Computed values

crystal & space group & system & method & remark & result \\
\hline
V2MoO6 & P42/mnm & - & LDA+U & - & mean density of states in a window of roughly ±0.4 eV centred on E_F 0.332 states/eV per atom; spin polarization near E_F -5.18 %; largest local magnetic moment (spin contribution) 1.108 Bohr magnetons \\
InGaPAs & P3m1, No. 156 & +0.75% uniaxial strain along [0001] & PBEsol & - & atomic volume 24.1 A^3/atom \\
B2 MnNi & - & - & PBE & not the ground state & mean density of states in a window of roughly ±0.4 eV centred on E_F 0.841 states/eV per atom; largest local magnetic moment (spin contribution) 3.425 Bohr magnetons \\
TiWO₅ & I4mm, No. 107 & on the lattice of SnWO5 & PBE & - & calculated band gap E_g 0.68 eV \\